First-principles data

r2SCAN run on Mg3RhAg2 (10-10) (space group P-3m1), slab thickness = 11.8 Å finished: surface energy γ = 1.30 J/m2
HSE06 run on ZrNi2Si2 (space group P4/nmm) finished: calculated band gap Eg = 0.00 eV
PBEsol run on ZrNiSi (001) (space group P4/nmm), slab thickness = 12.7 Å finished: density of states N(E) averaged over approximately EF ± 0.2 eV = 0.587 states/eV per atom
PBEsol run on SnHg3Se4 (100) (space group I-42m), slab thickness = 12.5 Å finished: calculated min. direct gap = 0.528 eV
r²SCAN+SOC run on SrAgP (space group P63/mmc), Ca(Sr), 1 in every 18 substituted finished: substitution energy = 0.21 eV
optB88-vdW run on BaAg, (010) film, thickness ≈ 10 Å finished: density of states N(E) averaged over approximately EF ± 0.2 eV = 0.651 states/eV per atom
HSE06 run on VRu3 (10-10) (space group P63/mmc), slab thickness = 14.0 Å finished: density of states N(E) averaged over approximately EF ± 0.2 eV = 0.860 states/eV per atom
HSE06 run on Rb2AgCoCl6 (space group Fm-3m) finished: calculated widest band gap in the vicinity of the Fermi level = 2.121 eV, calculated occupied-unoccupied gap = 2.121 eV
PET-OMat-S (machine-learned potential) run on Co2Al5 (space group P63/mmc), Cu(Co) (6-fold site), 1 in every 8 substituted finished: substitution energy = 1.23 eV
HSEsol run on CaNiPN (100) (space group P4/nmm), slab thickness = 7.2 Å (remark: doubtful: it includes the strain energy of another functional's geometry) finished: surface energy γ = 1.38 J/m2
r2SCAN run on Hf8Al (space group I4/mmm), (101) surface, 7.8 Å film finished: density of states N(E) averaged over approximately EF ± 0.2 eV = 1.157 states/eV per atom
BEEF-vdW run on In2AlP3 (space group P21), neutral V(In) (site 1 of 2), 24-atom cell, chemical potentials of the pure elements (remark: doubtful: it includes the strain energy of another functional's geometry) finished: E_f = 3.66 eV